MgCa2Sb2 (space group No. 36); r2SCAN and r2SCAN+rVV10; ε(0): 16.8
CaB12H12 (space group No. 15); r²SCAN; ε(0): 5.6
RuLaCa2O6 (space group No. 7); r2SCAN and HSE06; ε(0): 21.2
TiSe2O6 (space group No. 14); r²SCAN; ε(0): 26.8
Cr2ZnF12 (space group No. 2); r2SCAN+U+rVV10 and HSE06; ε(0): 6.5
MoMgTeO6 (space group No. 18); r2SCAN and r2SCAN+rVV10; ε(0): 14.4
MnGeO4 (space group No. 65); r2SCAN+U and HSE06; ε(0): 16.3
double perovskite PtCoLa2O6; r2SCAN+U and HSE06; ε(0): 18.6
KBS2O8 (space group No. 130); r²SCAN; ε(0): 5.1
BaZnCl4 (space group Pnna); r2SCAN and r2SCAN+rVV10; ε(0): 6.5
ErKS2 (space group No. 166); r2SCAN and r2SCAN+rVV10; ε(0): 10.8
La3AlS6 (space group Cmc21); r2SCAN and r2SCAN+rVV10; ε(0): 12.8
Al10Ba3GeO20 (space group No. 12); r²SCAN; ε(0): 9.8
BeCdGe2P4 (space group I-4); r²SCAN; ε(0): 12.1
IrMgSr3O6 (space group No. 167); PBEsol+U; ε(0): 14.6
As2S3O12 (space group No. 14); r2SCAN and r2SCAN+rVV10; ε(0): 7.6
SrMgFeP2O8 (space group No. 2); r2SCAN+U and HSE06; ε(0): 9.6
RbIn3Cr2O14H6 (space group No. 166); r²SCAN; ε(0): 6.9
alpha-NbO5P; r²SCAN; ε(0): 11.1
CrGaF6 (space group No. 148); r2SCAN+U and HSE06; ε(0): 5.6
InZnAsSe (space group No. 160); r2SCAN and r2SCAN+rVV10; ε(0): 12.4
CaAgTeF (space group P4/nmm); r²SCAN; ε(0): 15.9
HgK4P2 (space group No. 166); r2SCAN and r2SCAN+rVV10; ε(0): 7.6
Sr2TmSbO6 (space group P21/c); r²SCAN; ε(0): 16.7 [measured: Sr2TmSbO6 (tetragonal): static permittivity = 11.4 (at 1 MHz)]